| Crystal | Symmetry | Method | Theoretical bandgap [eV] |
|---|---|---|---|
| Li2 S3 Zr1 | P2$_1$/m | DFT (PBE) | 1.25 |
| Cl2 Nb1 O1 | C2/m | r²SCAN+rVV10 | 0.91 |